Computed values

[r2SCAN meta-GGA] Ba2Pd12Ge7 (space group P-6): density = 9.26 g/cm³, energy above competing phases = 46 meV/atom, cohesive energy = 4.41 eV/atom, states at Fermi level = 0.50 per eV per atom
[r2SCAN meta-GGA] PtAg2 (space group #164): shear modulus = 49 GPa, Young's modulus = 134 GPa
[r2SCAN meta-GGA] Ga3SiCN3 (space group #6): energy of formation = -0.59 eV/atom
[the RPA on the volume (on r2SCAN's orbitals)] KLiF2 (space group #129): volume by the RPA = 12.99 Å³ per atom
[r2SCAN meta-GGA] SnNbSe2 (space group P-6m2): energy of formation = -0.76 eV/atom
[r2SCAN meta-GGA] LaMg2Cu2 (space group #12): density = 4.80 g/cm³, energy above competing phases = 13 meV/atom, cohesive energy = 3.18 eV/atom, states at Fermi level = 0.49 per eV per atom
[HSE06 hybrid DFT] LaAsSe3 (space group #33): calculated least direct gap = 1.66 eV
[r2SCAN meta-GGA] YRuB2 (space group #62): density = 7.06 g/cm³, energy above competing phases = 2 meV/atom, cohesive energy = 6.35 eV/atom, states at Fermi level = 0.63 per eV per atom
[HSE06 hybrid DFT] CaSO4 (space group #62): calculated band gap = 7.57 eV
[r2SCAN meta-GGA] YBO3 (space group #167): energy of formation = -3.35 eV/atom
[r2SCAN meta-GGA] monoclinic ZrO2, (11-1) surface: ionization energy = 6.83 eV
[HSE06 hybrid DFT] Ba4In6O13 (space group #45): calculated least direct gap = 1.76 eV, density = 6.64 g/cm³, energy above competing phases = 36 meV/atom
[r2SCAN+U] Mg3FeO4 (space group #12), gap: HSE06, wavelength: 589, thickness: 500: calculated Kane energy of the transition across the least direct gap = 0.00 eV
[r2SCAN meta-GGA] Cu2GaBS4 (space group #82): density = 4.29 g/cm³, energy above competing phases = 9 meV/atom, cohesive energy = 4.15 eV/atom
[r2SCAN+rVV10] In2GeTe4 (space group #82): mass that the first step gives off as Te = 15.7 %
[r2SCAN+rVV10] Na3Au3Bi2 (space group #166): shear modulus = 16 GPa, Young's modulus = 42 GPa